First-principles data

Q: What does DFT (r2SCAN) give for the (100) Hf8 N1 surface [Pnnm]?
A: The surface energy is 2.12 J/m2.

Task: estimate the r²SCAN+U result for the (111) Cu2 O11 Ta4 surface [C2/c].
Answer: surface energy 1.19 J/m2

Q: What does DFT (LDA) give for the (010) Si4 Y5 surface [Pnma]?
A: The surface energy is 1.34 J/m2.

Task: estimate the r²SCAN+rVV10 result for the (10-2) surface of Cs6Pb5InBr18 [P-1].
Answer: surface energy 0.27 J/m2